Calculations on KTaO3 (Pm-3m) (biaxial ε∥ = -1.2%, (001) plane) with r²SCAN yield an energy relative to the unstrained cell of 6.496 meV/atom and a mean in-plane stress, positive in tension of -6.636 GPa.

Calculations on Li3Sb (Fm-3m) (-1% uniaxial strain along [111]) with LDA yield an energy relative to the unstrained cell of 0.657 meV/atom and a uniaxial stress, positive in tension of -1.140 GPa.

With GGA-PBEsol, we obtain for B2NP (P3m1) (biaxial ε∥ = -0.75%, (0001) plane) an energy relative to the unstrained cell of 1.802 meV/atom and a mean in-plane stress, positive in tension of -4.254 GPa.

Calculations on alpha-Li2O (biaxial ε∥ = -1.2%, (111) plane) with rigid-ion Morse (force field) yield an energy relative to the unstrained cell of 1.805 meV/atom and a mean in-plane stress, positive in tension of -2.979 GPa.

With PET-MAD-S 1.6+D3(BJ) (machine-learned potential), we obtain for InGaN2 (P3m1) (biaxial ε∥ = -2%, (0001) plane) an energy relative to the unstrained cell of 11.09 meV/atom and a mean in-plane stress, positive in tension of -6.890 GPa.

Calculations on rock-salt ScSb (+1% biaxial strain parallel to (110), zero out-of-plane strain) with MACE-MPA-0 (machine-learned potential) yield an energy relative to the unstrained cell of 2.451 meV/atom and a mean in-plane stress, positive in tension of 1.497 GPa.

Calculations on SiSn (P-6m2) (-1.6% biaxial strain in the (0001) plane) with LDA yield an energy relative to the unstrained cell of 6.768 meV/atom and a mean in-plane stress, positive in tension of -2.650 GPa.

With Stillinger-Weber (force field), we obtain for cubic ZnSe (+1% [111] uniaxial strain) an energy relative to the unstrained cell of 0.562 meV/atom and a uniaxial stress, positive in tension of 0.802 GPa.

Calculations on B6O (R-3m) (biaxial ε∥ = -2%, (0001) plane) with PET-OMAD-S (machine-learned potential) yield an energy relative to the unstrained cell of 12.42 meV/atom and a mean in-plane stress, positive in tension of -14.18 GPa.

Calculations on sinoite (Si2N2O) (+3% axial strain along [010] at fixed cross-section) with GGA-PBEsol yield an energy relative to the unstrained cell of 7.886 meV/atom and a uniaxial stress, positive in tension of 7.472 GPa.

With CHGNet 0.3.0 (machine-learned potential), we obtain for AlB2-type ScB2 (+1.6% biaxial strain parallel to (10-10), zero out-of-plane strain) an energy relative to the unstrained cell of 7.687 meV/atom and a mean in-plane stress, positive in tension of 6.551 GPa.

Calculations on fluorite-type SrCl2 (Fm-3m) (+1% biaxial strain in the (110) plane, other dimensions held) with PET-MAD-S 1.6 (machine-learned potential) yield an energy relative to the unstrained cell of 1.535 meV/atom and a mean in-plane stress, positive in tension of 0.833 GPa.